{"formula": "ordered TaSi₀.₅Ge₀.₅", "sg": "No. 10", "xc": "r2SCAN+SOC", "mean density of states in a window of roughly ±0.2 eV centred on E_F [states/eV per atom]": 0.386, "mean Fermi velocity ⟨v_F⟩ [10⁵ m/s]": 7.836}
{"formula": "MgPdCuGa", "sg": "F-43m", "case": "on the lattice of MgPdCuSi", "xc": "HSEsol", "mean density of states in a window of roughly ±0.2 eV centred on E_F [states/eV per atom]": 0.237, "mean Fermi velocity ⟨v_F⟩ [10⁵ m/s]": 13.50}